BaPdSn (P2$_{1}$3) by HISS -> density of states within about 0.4 eV of the Fermi level 0.254 states/eV per atom
PdNi$_{2}$B (Cmcm) by DFT (PBEsol) -> density of states within about 0.4 eV of the Fermi level 0.731 states/eV per atom, shear modulus (Hill average) 63.18 GPa, Young's modulus (Hill average) 174.1 GPa, highest zone-centre vibration of the computed cell 556.1 cm⁻¹, Poisson's ratio (Hill average) 0.378, longitudinal speed of sound in a polycrystal 5.785 km/s
fluorite-type AuIn$_{2}$, Cr substituting for Au, 1 in 8 by AM05 -> density of states within about 0.4 eV of the Fermi level 0.372 states/eV per atom, spin polarisation near the Fermi level -6.77 %, net spin moment of the cell 4.067 μB, largest spin moment on one atom 3.749 μB
ScAlGe (P4/nmm), neutral Al vacancy, 24-atom cell by DFT (LDA) -> density of states within about 0.4 eV of the Fermi level 0.546 states/eV per atom
CrCoGe (P6$_{3}$/mmc) by rVV10 -> density of states within about 0.4 eV of the Fermi level 1.059 states/eV per atom, spin polarisation near the Fermi level 13.40 %, largest spin moment on one atom 1.954 μB
Y$_{2}$Pt$_{3}$CuGa$_{4}$ (C222), Hf substituting for Y, 1 in 6 by HSE12s (remark: doubtful: the cells may differ in a second way, such as a distortion that only some of them made, so their differences needn't come from the stated change) -> density of states within about 0.4 eV of the Fermi level 0.425 states/eV per atom
SnGe$_{3}$ (P3m1), neutral Sn-on-Ge antisite (site 5 of 6), 32-atom cell by DFT (LDA) -> density of states within about 0.4 eV of the Fermi level 0.148 states/eV per atom
RuCo2Ni3Al6 (P2/m), In substituting for Al (site 2 of 3), 8.33% In by DFT (r2SCAN) -> density of states within about 0.4 eV of the Fermi level 0.354 states/eV per atom, spin polarisation near the Fermi level 16.53 %, largest spin moment on one atom 0.682 μB